First-principles data

InAlO3 in R3c, rhombohedral, (11-20) slab, 10.3 Å film by HSE → mean distance to the nearest neighbour 1.901 Å, distance between the film's outermost nuclei 9.505 Å, shortest distance between two atoms 1.790 Å
Zr3ZnN in Cmcm, orthorhombic, (110) slab, 6.4 Å film by r²SCAN → mean distance to the nearest neighbour 2.274 Å, distance between the film's outermost nuclei 5.221 Å, shortest distance between two atoms 2.045 Å
YAuO2 in P63/mmc, (10-10) surface, 12.2 Å film by r²SCAN → mean distance to the nearest neighbour 2.068 Å, distance between the film's outermost nuclei 11.10 Å, shortest distance between two atoms 2.013 Å
Ca2Ir2Ga in Immm, orthorhombic, (100) slab, 8.0 Å film by r²SCAN → mean distance to the nearest neighbour 2.619 Å, distance between the film's outermost nuclei 6.302 Å, shortest distance between two atoms 2.412 Å
scheelite hafnium germanate, (101) slab, 4.4 Å film by HSE → mean distance to the nearest neighbour 1.788 Å, distance between the film's outermost nuclei 4.066 Å, shortest distance between two atoms 1.733 Å
Ni7Zn3 in C2/m, monoclinic, (110) slab, 10.3 Å film by GGA-PBEsol → mean distance to the nearest neighbour 2.406 Å, distance between the film's outermost nuclei 9.315 Å, shortest distance between two atoms 2.338 Å
ordered PtGe0.5Sn0.5 in Pmmn, orthorhombic, (001) slab, 13.7 Å film by r²SCAN → mean distance to the nearest neighbour 2.581 Å, distance between the film's outermost nuclei 12.45 Å, shortest distance between two atoms 2.489 Å
CaTi2WO8 in C2/m, monoclinic, (010) slab, 9.6 Å film by HSE → mean distance to the nearest neighbour 1.836 Å, distance between the film's outermost nuclei 8.856 Å, shortest distance between two atoms 1.748 Å
Pt2GeSi2 in P21/m, monoclinic, (010) slab, 7.2 Å film by GGA-PBEsol → mean distance to the nearest neighbour 2.356 Å, distance between the film's outermost nuclei 5.568 Å, shortest distance between two atoms 2.314 Å
NiCu2Si in I-4m2, tetragonal, (100) slab, 3.6 Å film by r²SCAN → mean distance to the nearest neighbour 2.339 Å, distance between the film's outermost nuclei 2.332 Å, shortest distance between two atoms 2.264 Å
Cu2Sn3, (0001)-oriented film, about 8 Å thick, with Ni for the outermost Cu by GGA-PBEsol → mean distance to the nearest neighbour 2.501 Å, height between the outermost atoms 7.108 Å, distance from a replaced site to the nearest atom of the rest of the film 2.340 Å
MgY2HfO6 in P21/c, monoclinic, (010) slab, 5.7 Å film by HSE → mean distance to the nearest neighbour 2.029 Å, distance between the film's outermost nuclei 5.069 Å, shortest distance between two atoms 1.953 Å
InGa2Te2Se in Cm, monoclinic, 2D sheet, 1 layer by HSE06+D3 → mean distance to the nearest neighbour 2.572 Å, height between the outermost atoms 5.874 Å, lattice constant a 4.057 Å, lattice constant b 23.36 Å
HfPt2, (101)-oriented film, about 13 Å thick ({301} on the underlying tetragonal axes), with Pd for the outermost Pt by GGA-PBEsol → mean distance to the nearest neighbour 2.724 Å, height between the outermost atoms 11.48 Å, distance from a replaced site to the nearest atom of the rest of the film 2.712 Å
wurtzite CdO in P63mc, (10-10) surface, 12.6 Å film by HSE → mean distance to the nearest neighbour 2.141 Å, distance between the film's outermost nuclei 10.42 Å, shortest distance between two atoms 2.072 Å
Au5In2 in C2/c, monoclinic, (001) slab, 11.3 Å film by GGA-PBEsol → mean distance to the nearest neighbour 2.781 Å, distance between the film's outermost nuclei 10.05 Å, shortest distance between two atoms 2.732 Å
AuNi3Sn3 in Cm, monoclinic, (010) slab, 4.0 Å film by r²SCAN → mean distance to the nearest neighbour 2.490 Å, distance between the film's outermost nuclei 2.943 Å, shortest distance between two atoms 2.436 Å
Ca2Mg4Zn in R-3m, (0001) surface, 7.4 Å film by r²SCAN → mean distance to the nearest neighbour 2.939 Å, distance between the film's outermost nuclei 5.387 Å, shortest distance between two atoms 2.694 Å
CaMgAuAl in C2/m, monoclinic, (001) slab, 7.6 Å film by r²SCAN → mean distance to the nearest neighbour 2.715 Å, distance between the film's outermost nuclei 6.500 Å, shortest distance between two atoms 2.579 Å
Rh3Sn4, (100) film, about 12 Å thick, with Cu for the outermost Rh by GGA-PBEsol → mean distance to the nearest neighbour 2.612 Å, height between the outermost atoms 10.88 Å, distance from a replaced site to the nearest atom of the rest of the film 2.556 Å
NdCoSi3 in I4mm, tetragonal, (100) slab, 6.1 Å film by GGA-PBEsol → mean distance to the nearest neighbour 2.382 Å, distance between the film's outermost nuclei 4.154 Å, shortest distance between two atoms 2.185 Å
W7Co6 in R-3m, rhombohedral, (10-11) slab, 8.1 Å film by r²SCAN → mean distance to the nearest neighbour 2.436 Å, distance between the film's outermost nuclei 7.422 Å, shortest distance between two atoms 2.256 Å
ZrMnRh2 in Fm-3m, cubic, (110) slab, 6.6 Å film by GGA-PBEsol → mean distance to the nearest neighbour 2.648 Å, distance between the film's outermost nuclei 4.512 Å, shortest distance between two atoms 2.594 Å
RbNaHg2Br6 in R-3, (11-20) surface, 10.7 Å film by HSE → mean distance to the nearest neighbour 2.703 Å, distance between the film's outermost nuclei 10.50 Å, shortest distance between two atoms 2.488 Å